Calculations on the vapor-phase conversion of TaBr₅ and SiCl₃ into TaBr₄ and SiBrCl₃ by an abstraction mechanism with ωB97X-D3(BJ) yield an entropy of reaction at 298 K and 1 bar of 5.5 J/(mol K) and a ΔZPVE from reactants to products of 1.9 kJ/mol.
Calculations on a 5-layer stack of MoS2 in AbA BcB CbC BaB AbA stacking (sites lettered from the bottom, anions in capitals) with r²SCAN+rVV10 yield a van der Waals gap between the facing atomic planes of layers 1 and 2 from the bottom of 3.098 angstrom, a van der Waals gap between the facing atomic planes of layers 2 and 3 from the bottom of 3.109 angstrom, a van der Waals gap between the facing atomic planes of layers 3 and 4 from the bottom of 3.090 angstrom and a van der Waals gap between the facing atomic planes of layers 4 and 5 from the bottom of 3.117 angstrom.
With rev-vdW-DF2, we obtain for TiCl₄ on TiN(111) terminated by a complete O layer in the following N positions, with H on one third of the O (coverage 1.08 per nm², intact) (remark: an idealized termination) a shortest adsorbate–surface Ti–O distance of 1.91 angstrom.
With r2SCAN meta-GGA, we obtain for Cu diffusion by exchange with a vacancy in V₂N (P3̄1m, No. 162) (on V's site, paired with a vacancy of V) (remark: not checked against measurements; activation energies built on it missed their lab check) a migration energy in the (001) plane of 2.75 eV, an upper bound on the 3D migration barrier of 2.79 eV and an energy of the highest solute–vacancy exchange transition state above the lowest-energy solute–vacancy pair of 0.82 eV.
Calculations on gaseous GeH(SiH3) (name: hydrido(silyl)germanium) with ωB97M-V//ωB97X-D3(BJ) yield a 2S+1 (ground state) of 1.
With one-shot HSE06 on r²SCAN+rVV10 orbitals and geometries, we obtain for a slab model of the antipolar orthorhombic Pbca Hf₀.₅Zr₀.₅O₂ (001) surface (free-standing, 6 cation layers) (indexed on a 10.0 × 5.2 × 5.1 Å cell, Hf and Zr in alternate planes, with 5 H2O taken up on each face per 53 Å² cell) (remark: this method missed its lab check; some molecules are loosely bound and turn easily; sensitive to the arrangement of H; the k-mesh can miss a band edge) an ionization energy from the bulk VBM averaged over both surfaces of 7.31 eV.
Calculations on one H2O molecule in InGaZnO₄ glass (at one cell's bottleneck, centred 1.65 Å from the nearest atom of the undisturbed glass, closest contact H to O 1.35 Å, at the transition state) with r²SCAN+rVV10 (remark: a learned potential made the glass; bonds of the glass change; for the intact gas, which may also react with the glass; the gas reacts beyond the saddle) yield a highest harmonic frequency from the guest-only partial Hessian of 3480 1/cm, a 2nd highest harmonic frequency of the guest (host atoms fixed) of 1940 1/cm, a 3rd highest harmonic frequency of the guest (host atoms fixed) of 1480 1/cm, a 4th highest harmonic frequency of the guest (host atoms fixed) of 1320 1/cm, a 5th highest harmonic frequency of the guest (host atoms fixed) of 890 1/cm and a 6th highest harmonic frequency of the guest (host atoms fixed) of 670 1/cm.
Calculations on In2O3 (Ia-3) with Sn on 3.12% of the In sites (9.5×10²⁰ cm⁻³) (periodic array of neutral dopants, site beside 6 O, at the undoped r2SCAN lattice, site symmetry -3, no spin-orbit coupling) with HSE06 on r²SCAN geometries (remark: not checked against measurements; another form is close in energy, and other methods may prefer it) yield a n/N_D of 1.
Calculations on the gas-phase reaction SiI3 → SiI2 + I with r²SCAN-D4//PBE0-D3(BJ) yield a DH_298 (bond dissociation enthalpy) of 171.5 kJ/mol.
Calculations on SrAg₂Si₂ (I4/mmm, No. 139) ((001) top surface, current along [100], single crystal with fully diffuse surfaces) with r²SCAN + a Boltzmann size-effect model (remark: not checked against measurements; its bulk resistivity comes from a calculation that missed its lab check) yield a square-wire resistivity at 295 K and 5 nm linewidth of 48.0 micro-ohm cm, a square-wire resistivity at 295 K and 10 nm linewidth of 29.6 micro-ohm cm and a square-wire resistivity at 295 K and 20 nm linewidth of 20.3 micro-ohm cm.
Calculations on diffusion of the Si vacancy in bulk tetragonal WSi2 with RPBE (remark: the same calculation in r2SCAN missed its lab check) yield a diffusion barrier of 0.62 eV.
Calculations on phenol adsorbed on bare α-Al2O3(0001) (coverage 0.73 per nm², intact) with r²SCAN+rVV10 yield a sum of the net atomic Bader charges over the adsorbate of 0.02 e and an adsorption-induced vacuum level shift of -0.65 eV.
With r²SCAN+rVV10, we obtain for AlEt3 adsorbed on α-cristobalite SiO2(101) with 4.9 Si-CH3 per nm² (coverage 0.61 per nm², intact) a closest-contact distance between adsorbate Al and surface H atoms not bonded to each other of 2.32 angstrom and a largest change in Al–C bond distance upon adsorption of 0.010 angstrom.
Calculations on SiH(NMe2)3 adsorbed on bare AlN(10-10) (coverage 1.08 per nm², intact) with HSE06-D3//r²SCAN+rVV10 (remark: not checked against measurements; at best metastable, as a reacted form is lower in r2SCAN+rVV10) yield an adsorption energy (negative if bound) of -2.81 eV.
Calculations on the BF₂ + I⁺ + 2e⁻ channel in the electron ionization of gas-phase BF₂I with PBE0-D3(BJ)//ωB97X-D3(BJ) (remark: not checked against measurements) yield a 0 K thermochemical limit for the reaction of 13.87 eV.
With r²SCAN+rVV10, we obtain for Ca substituting for Li at a (112̄0)-oriented 180° domain wall in R3c LiNbO₃ (the Y wall, charge +1, defect at (0.25, 0.25, 0.25) of the non-polar parent's rhombohedral cell, one defect per 82 Å² of wall) (remark: not checked against measurements; uncorrected for its images' field, which can attract the wall) a defect-to-DW binding energy (positive means attraction) of 0.037 eV and an absolute energy difference between the two domains of 0.000 eV.